First-principles data

crystal	space group	functional	remark	result
amorphous SiO2/HfO2 with an oxide layer of 50% Mo and 50% Zr	-	r2SCAN	a learned potential made the glass	threshold shift -0.153 V; added thickness 3.55 Å; energy per cation from its crystalline oxide 0.061 eV
SrPd5(10-10)/trigonal La2O3(0001)	-	r2SCAN+rVV10	this method failed a lab check: work of separation	work of separation 1.17 J/m²
CuAl(001)/SnO(001)	-	r2SCAN+rVV10	this method failed a lab check: work of separation	work of separation 1.03 J/m²
PrAlO3(11-20)/Sr2SnS4(100)	-	r2SCAN+rVV10 with HSE06 band edges	4f levels left out	valence offset (film less substrate) -1.29 eV; conduction offset (film less substrate) 0.566 eV
AlNbO4(20-1)/SnO2(101)	-	r2SCAN+rVV10 with HSE06 band edges	-	valence offset (film less substrate) 0.733 eV; conduction offset (film less substrate) 3.00 eV
In4Se3(010)/Cs2O(10-14)	-	r2SCAN+rVV10 with HSE06 band edges	-	valence offset (film less substrate) 0.0860 eV; conduction offset (film less substrate) -1.56 eV
CaS(100)/LaSF(001)	-	r2SCAN+rVV10 with HSE06 band edges	-	valence offset (film less substrate) 0.289 eV; conduction offset (film less substrate) 1.33 eV
Al(110)/Mg3P2(110) Schottky contact	-	r2SCAN+rVV10 with HSE06 band edges	this method failed a lab check: a barrier's change between two metals on one substrate	electron barrier 0.411 eV; hole barrier 1.82 eV
Ba3SiO5(112)/CuGaS2(110)	-	r2SCAN+rVV10 with HSE06 band edges	-	valence offset (film less substrate) 0.983 eV; conduction offset (film less substrate) 3.74 eV
(10-10) hexagonal Mn3Ge surface	-	r2SCAN	-	surface energy 1.14 J/m²
rhombohedral Mg1 Ni16 Y2	No. 160	r2SCAN	-	calculated band gap 0.00 eV
2D heterostructure MoS2/BiOI	-	r2SCAN+rVV10 with HSE06 band edges	-	electron barrier from the lower sheet into the upper 0.616 eV
P-3m1 Sb2Te(0001) on Pnma Sr3SiO(010)	-	r2SCAN+rVV10	this method failed a lab check: work of separation	work of separation 1.00 J/m²
Tl(0001)/NaI(100)	-	r2SCAN+rVV10	this method failed a lab check: work of separation	work of separation 0.284 J/m²
NdAlO3(10-14)/rhombohedral LaAlO3(11-20)	-	r2SCAN+rVV10 with HSE06 band edges	4f levels left out	valence offset (film less substrate) 0.0985 eV; conduction offset (film less substrate) 0.531 eV
CoSi2(111)/PdTe2(0001)	-	r2SCAN+rVV10	-	work of separation 0.910 J/m²; shortest distance across 2.60 Å; contact potential 0.0551 eV
Tl on Ge(111)	-	r2SCAN	-	interface energy 0.563 J/m²
Fe(100)/tetragonal BaTiO3(100)	-	r2SCAN+rVV10	-	shortest distance across 1.90 Å; interface dipole -1.14 eV
LaGa2(0001)/ZnGeO3(0001) Schottky contact	-	r2SCAN+rVV10 with HSE06 band edges	this method failed a lab check: a barrier's change between two metals on one substrate	electron barrier -0.158 eV; hole barrier 4.62 eV
Mg(10-10)/BeSe(110)	-	r2SCAN+rVV10	this method failed a lab check: work of separation	work of separation 0.649 J/m²
I4/mcm Ir3Si(101) on Pm-3m SmRh(110)	-	r2SCAN+rVV10	-	work of separation 3.74 J/m²; shortest distance across 2.43 Å; contact potential 1.68 eV
Fd-3m ZnAl2S4(111) on Fm-3m HfO2(111), fit 2	-	r2SCAN+rVV10	-	work of separation 1.55 J/m²; shortest distance across 1.84 Å; interface dipole 0.0464 eV
CaIn2P2(0001)/Si(110), coincidence cell 4	-	r2SCAN+rVV10 with HSE06 band edges	-	valence offset (film less substrate) 0.577 eV; conduction offset (film less substrate) 0.603 eV
Sb(0001) on Sc2Si2O7(110) (thortveitite structure)	-	r2SCAN+rVV10	-	spacing 2.58 Å